r2SCAN+rVV10 run on vertical MoSSe/MoSe2 heterostructure of monolayers finished: binding energy = 17.4 meV/Å², spacing = 3.54 Å, interface dipole = -0.00633 eV